{"compound": "one additional Li atom in a densified amorphous SiO2 network", "system": "total charge +1, E_F halfway between the band edges, sample mean over cells with the metal at each cell's lowest-energy site", "method": "DD-PBE0 on r2SCAN geometries", "remark": "not checked against measurements; the glass is a bond-switching model", "solution energy referenced to the isolated Li atom [eV]": -4.01}